Computed values

When ordered Zr<sub>0.5</sub>Ti<sub>0.5</sub>N (No. 166) is calculated with OFR2, the calculated band gap is 0.00 eV.

When TiZnNi6 (Cmmm) (on the lattice of ZrTiNi6) is calculated with r2SCAN, the net magnetic moment is 0.23 μB/atom.

We ran PBEsol on Ba<sub>6</sub>ZrSe<sub>5</sub>S<sub>3</sub> (No. 42) and found that its calculated smallest direct gap is 1.885 eV.

We ran r2SCAN on Ga<sub>2</sub>Sb<sub>4</sub>N<sub>3</sub>As<sub>3</sub> (No. 25) and found that its calculated band gap is 0.00 eV.

When K2Li4BiSb (Pmm2) is calculated with PET-MAD-S 1.6 (machine-learned potential), the shear modulus (Hill average) is 13.25 GPa, the Young's modulus (Hill average) is 31.82 GPa, the Poisson's ratio (Hill average) is 0.201, the longitudinal speed of sound in a polycrystal is 3.306 km/s, the transverse speed of sound in a polycrystal is 2.022 km/s and the elastic Debye temperature is 219.0 K.

As measured, unstrained CoPt3 (L1_2 ordered, Pm-3m) has an ordered moment of 1.64 μB (for Co, bulk, chemically ordered, polarized neutron scattering). When the Co-Pt compound CoPt<sub>3</sub> (No. 221) (shear strain of +2.4% between the [110] and [001] directions) is calculated with r2SCAN, the density of states within about 0.2 eV of the Fermi level is 0.794 states/eV per atom, the mean Fermi velocity is 4.159 10⁵ m/s, the spin polarisation near the Fermi level is -13.48 %, the largest spin moment on one atom is 2.282 μB, the energy relative to the unstrained cell is 3.199 meV/atom and the shear stress is 2.963 GPa.

When Sr<sub>2</sub>InTaO<sub>6</sub> (strontium indium tantalum oxide) (No. 12) is calculated with PBEsol, the lowest optical phonon at the zone centre (negative if imaginary) is 72.06 cm⁻¹.

When MnTe (manganese telluride) (No. 36) (ε<sub>biax</sub> = +2.4% in the (100) plane) is calculated with HSE06, the net magnetic moment is 0.00 μB/atom.

We ran optB88-vdW on Ba<sub>2</sub>Sr<sub>2</sub>Li<sub>3</sub>AgAs<sub>4</sub> (No. 44) (remark: doubtful: it includes the strain energy of another functional's geometry) and found that its energy of mixing from Ba4Li3AgAs4 and Sr4Li3AgAs4 in the Imm2 structure is 7.874 meV/atom.

When NaGaIn2Cl6 (R-3) is calculated with HSE06, the mean electron effective mass is 0.67 m_e.

When ordered BeSiAs<sub>1.5</sub>P<sub>0.5</sub> (No. 5) is calculated with SOGGA, the hole mass (harmonic mean over directions) is 0.252 m_e.

When SrAuSi3 (I4mm) is calculated with PET-OMAD-S (machine-learned potential), the formation energy is -0.45 eV/atom.

When Sr<sub>3</sub>CuAg<sub>2</sub>As<sub>3</sub> (strontium copper silver arsenide) (No. 155) (ε<sub>biax</sub> = -3% in the (10-10) plane) is calculated with r2SCAN, the lattice constant c is 12.71 Å, the density is 6.073 g/cm³, the mean distance to the nearest neighbour is 2.695 Å, the shortest distance from As to its first shell of neighbours is 2.367 Å, the longest distance from As to its first shell of neighbours is 2.603 Å and the strain normal to the (10-10) plane is 1.584 %.

We ran HSE06 on Sr<sub>4</sub>Ir<sub>2</sub>Pt<sub>2</sub>C<sub>3</sub>N (No. 69) and found that its formation energy is -0.32 eV/atom.

We ran HSE06 on WTeO<sub>6</sub> (No. 148) and found that its calculated smallest direct gap is 3.841 eV.

Experimentally, Hf0.5Ti0.5O2 (orthorhombic, Pbcn) has an optical gap of 3.42 eV (film, as deposited, indirect allowed transition, XPS Hf:Ti 0.48:0.52, optical absorption). When ordered Hf<sub>0.5</sub>Ti<sub>0.5</sub>O<sub>2</sub> (No. 109) (uniaxial strain ∥ [001]: +3.6%) is calculated with HSE06, the calculated band gap is 3.94 eV.

When Mg2CdZnO4 (I-42m) is calculated with PBE0, the volume is 12.8 Å³/atom.

We ran LDA on RbAlPH (No. 186) (ε<sub>biax</sub> = +1.5% in the (0001) plane) and found that its energy relative to the unstrained cell is 2.922 meV/atom and its mean in-plane stress, positive in tension is 1.645 GPa.

In experiments on unstrained ScCo2Sn (Fm-3m), the saturation moment per atom is 0.255 μB (at 4.2 or 5 K). When Heusler ScCo<sub>2</sub>Sn (ε<sub>biax</sub> = +3% in the (001) plane) is calculated with PBEsol, the net magnetic moment is 0.26 μB/atom.

We ran r2SCAN on Pb<sub>2</sub>CaS<sub>3</sub> (lead calcium sulfide) (No. 164) and found that its density is 5.952 g/cm³, its mean distance to the nearest neighbour is 2.923 Å, its lattice constant a is 4.154 Å, its lattice constant c is 10.28 Å and its mean distance from the Ca site to its 6 nearest neighbours is 2.873 Å.

When the magnesium lutetium arsenide Mg₂LuAs₂ (P3̄m1) is calculated with r2SCAN, the calculated band gap is 0.00 eV.

We ran LDA on RbRhS<sub>2</sub> (rubidium rhodium sulfide) (No. 166) and found that its formation energy is -1.03 eV/atom.

We ran BLYP on the Ti-Ag-In compound TiAgIn (No. 216) (remark: doubtful: the gap is so narrow that the bands may be crossed or inverted) and found that its calculated band gap is 0.13 eV.

When ordered Mg<sub>0.4</sub>Zn<sub>0.6</sub>O (No. 44) is calculated with PBEsol, the formation energy is -1.93 eV/atom.